First-principles data

Crystal & Symmetry & System & Theory & Result \\
\hline
Pt2PdNi5 & R3m, No. 160 & - & MACE-MPA-0 (machine-learned potential) & K0 210 GPa \\
MnFeGe & Pmmn, No. 59 & substitutional Co on the Fe site, substituted fraction x = 1/8 & PET-OMat-S (machine-learned potential) & substitutional energy 0.09 eV \\
Ti4GaN2 & Cmcm, No. 63 & - & GAM & DOS within ~0.4 eV of EF 0.487 states/eV per atom \\
ScSeCl & Pmmn, No. 59 & two-dimensional crystal, 3 layers thick & HSE06+D3 & EA 4.22 eV \\